First-principles data

ceric oxide (space group Fm3̄m), fluorite-type structure by r²SCAN (remark: on a k-mesh that may miss the band edges) → calculated energy gap 2.16 eV [measured: band gap 3.2 eV (cubic)]
gaseous Y(SMe)3, name: tris(methanethiolato)yttrium by binary-encounter-Bethe (BEB) theory on Hartree-Fock orbitals with an ωB97M-V threshold (remark: not checked against measurements; Hartree-Fock's electronic state may differ from DFT's) → σ_ion (total, electron impact, 70 eV) 24.2 Å², σ_ion (total, electron impact, 100 eV) 22.8 Å², σ_ion (total, electron impact, 200 eV) 17.4 Å², σ_ion (total, electron impact, 500 eV) 9.89 Å², σ_ion (total, electron impact, 1000 eV) 5.92 Å²
Y_N defect in a freestanding h-BN monolayer by HSE (remark: such values missed their lab check) → (2+/1+) CTL above the VBM -0.45 eV, vacuum-referenced (+2/+1) charge transition level -7.02 eV
gallium mononitride, O_N-Li_Ga, in its lowest form at each charge by r²SCAN (remark: not checked against measurements) → lowest principal value of the defect elastic dipole, q = -1, Fermi energy at the valence-band maximum (expansion positive) -0.8 eV, middle eigenvalue of the elastic dipole tensor, charge state -1, EF at the valence band maximum (positive for lattice expansion) -0.2 eV, largest elastic dipole eigenvalue at charge -1, Fermi energy at the valence-band maximum (positive if the lattice expands) 1.1 eV
clean (110) surface of molybdenum, MoCl5 adsorbed on a full inhibitor layer of 1-hexyne (bound by BuCCH → C6H9* + ½ H2; 5.9 per nm²), less one molecule per cell,, 1.54 nm² cell by optB88-vdW//r2SCAN+rVV10 (remark: not checked against measurements; it binds more strongly between the inhibitors; the adsorbed precursor is ionized, so this holds only at about one per cell) → molecular E_ads, negative for exothermic adsorption -1.35 eV
interstitial O at the coincidence interface of C54 TiSi2(001) with Ru(0001), most stable interstitial site, one solute atom per 0.79 nm², matched at 1:3 surface cells, rotated by 29.9°, Ru strained by 2% and 1.4%, with a the shortest axis and c the longest by r²SCAN (remark: not checked against measurements; an idealized interface, with no sites tried inside the Ru) → segregation energy from the TiSi₂ lattice interior, interstitial reference site (negative = stable segregation) -0.56 eV
elemental silicon, Zn_Si-B_Si, charge 0, spin 1/2, about Cs symmetry, nucleus: Si with 4 Si at 2.35 to 2.36 Å, 3.79 Å from the atom with the most spin, mean of 2 alike by HSE (remark: the ground state is unsure; probably depends on the cell's size; the isotropic part lacks core polarization) → ²⁹Si Fermi contact term -5.17 MHz, anisotropic part b of the silicon-29 hyperfine interaction (where A∥ = a + 2b) -2.71 MHz
isolated Ga⁰–Cd⁰ atom pair, lowest electronic state found, relative to the separate atoms by scalar-relativistic LDA (remark: not checked against measurements) → interatomic potential at 1.3 Å 42.19 eV, interatomic potential at 1.4 Å 26.99 eV, interatomic potential at 1.5 Å 17.29 eV, interatomic potential at 1.6 Å 11.02 eV, interatomic potential at 1.8 Å 4.232 eV, interatomic potential at 2 Å 1.263 eV
MoSi2 (space group I4/mmm), Cu migration by the interstitial mechanism by RPBE on r2SCAN geometries (remark: not checked against measurements) → Em in the (001) plane 3.08 eV, upper-bound activation energy for migration in three dimensions 3.51 eV
gold, diffusion of Au-site Mn via Au vacancies, path: the lowest for long-range travel by r²SCAN (remark: a rival form or path lies close; the same calculation in PBEsol missed its lab check) → ΔP_min, lowest principal value of the transition-state elastic dipole tensor less the orientational average of the ground-state one (P > 0 for expansion) 1.5 eV, intermediate principal value of the saddle-point elastic dipole tensor relative to the orientation-averaged ground state (positive = expansive) 1.7 eV, largest principal value of the saddle-point elastic dipole tensor relative to the orientationally averaged ground-state dipole tensor (positive for lattice expansion) 6.3 eV
Si(NH₂)₂F-NH₂ + H₃PO₄ reaction in water (Si–N bond breaking, silicon nitride cluster model), 3 further explicit waters, etchant at 1 mol/L, associative path by PBE0-D3(BJ)/SMD//B3LYP-D4 (remark: this method missed its lab check; in ωB97M-V/SMD it lies below a neighboring minimum, so is no barrier from that side) → Gibbs free energy change at 25 °C from the separated reactants to transition state 4 (H-transfer step) -60.3 kJ/mol
O segregant at the coincidence interface between Rh(111) and β-Si₃N₄(0001), most stable site, one solute atom per 1.56 nm², matched at 25:3 surface cells, rotated by 30°, Si3N4 strained by 2% and 2% by r²SCAN (remark: an idealized interface, with no sites tried inside the Si3N4) → solute-to-nearest-Si distance for the O solute 1.61 Å, solute-to-nearest-Rh distance for the O solute 1.97 Å, net Bader charge of the O solute -1.34 e, Voronoi polyhedral volume of the O solute atom 13.0 Å^3
gas-phase dissociative ionization e⁻ + SeHPh → SePh + H⁺ + 2 e⁻ by PBE0-D3(BJ)//ωB97X-D3(BJ) (remark: not checked against measurements) → 0 K thermochemical limit for the reaction 16.59 eV
wet-etch step in which aqueous HF₂⁻ cleaves the SiC or SiCO model cluster SiF₃-CH(SiH₃)₂ at the Si-C bond, 3 further explicit waters, etchant at 1 mol/L, associative path by PBE0-D3(BJ)/SMD//B3LYP-D4 (remark: this method missed its lab check) → Gibbs energy of activation at 25 °C taken as the largest increase from the reactants or any preceding minimum 106.4 kJ/mol, log10 of the reaction rate per bond in 1/s from the Eyring equation at 25 °C with 1 M etchant -5.8
Pca2_1 HfO₂:Si with 6.25% Si on the cation sublattice and 1.56% uncompensated O vacancies on the O sublattice, stress-free, one quasi-random Hf30Si2O63 cell, uniform polarization reversal with the polar and spacer layers swapping roles by GGA-PBEsol (remark: not checked against measurements; another path to the same state is lower) → polarization reversal barrier 63.5 meV per formula unit
β-Si3N4(0001) with 6.0 NH2 and 6.0 NH per nm², surface N atom (bonded to 2 Si, and to Al of the adsorbate; 1.4 Å below the adsorbate-free surface's top heavy atom) beside the adsorbed product of the step N-H* + AlEt3 → N-AlEt2* + C2H6, coverage 0.67 per nm² by r2SCAN+rVV10 (remark: the product may have lower forms) → d_N-Si 1.70 Å, distance from surface N to the bonded Al atom of the adsorbate 1.91 Å